Calculated properties

According to DFT-r2SCAN, Si replacing Al at the Σ3 (112) symmetric tilt boundary about [1-10] in Cu3Au-type Al3Sc (one solute atom per 1.64 nm²) (remark: not checked against measurements) has an E_seg,min (from a substitutional site in bulk Al3Sc, negative if bound) of -0.65 eV.
According to RPBE, Mn on the Sc site at the coincidence interface between Al3Sc(111) and O-terminated α-quartz SiO2(0001) (one solute atom per 0.87 nm², matched at 3:4 surface cells, rotated by 30°, SiO2 strained by 1.7% and 1.7%) (remark: not checked against measurements; an idealized interface, with no sites tried inside the SiO2; the partner has distorted; a lower structure may exist) has an E_seg,min (from a substitutional site in bulk Al3Sc, negative if bound) of -0.37 eV.
According to DFT-r2SCAN, S substituting for Sc at the coincidence interface of Al3Sc(111) with N-terminated WC-type TaN(0001) (substituting on the most compressed Sc site, one solute atom per 0.87 nm², matched at 1:4 surface cells, rotated by 0°, TaN strained by -1.6% and -1.6%) (remark: not checked against measurements; an idealized interface, with no sites tried inside the TaN; the solute relaxes over 1 Å off that site) has an E_seg vs. substitutional solute in bulk Al3Sc (E_seg < 0: segregation favored) of -0.39 eV.
According to DFT-r2SCAN, Sc on the Al site at the coincidence interface between Al3Sc(111) and Ti-terminated TiN(111) (substituting for Al 3.6 Å from the interface plane, one antisite atom per 0.87 nm², matched at 1:4 surface cells, rotated by 0°, TiN strained by -3.4% and -3.4%) (remark: not checked against measurements; an idealized interface, with no sites tried inside the TiN) has an E_seg vs. substitutional solute in bulk Al3Sc (E_seg < 0: segregation favored) of -0.11 eV.
At the DFT-r2SCAN level, S replacing Al at the coincidence interface between Al3Sc(111) and Ti(0001) (one solute atom per 0.87 nm², matched at 1:4 surface cells, rotated by 0°, Ti strained by -1.6% and -1.6%) (remark: not checked against measurements; an idealized interface, with no sites tried inside the Ti) shows an E_seg,min (from a substitutional site in bulk Al3Sc, negative if bound) of -1.40 eV.
According to DFT-r2SCAN, Cl replacing Al at the coincidence interface between Al3Sc(111) and Ru(0001) (substituting for Al 3.3 Å from the interface plane, one solute atom per 0.87 nm², matched at 3:13 surface cells, rotated by 16.1°, Ru strained by 2.7% and 2.7%) (remark: not checked against measurements; an idealized interface, with no sites tried inside the Ru; the two sides sheared, so it depends on the coverage) has an E_seg vs. substitutional solute in bulk Al3Sc (E_seg < 0: segregation favored) of -0.76 eV.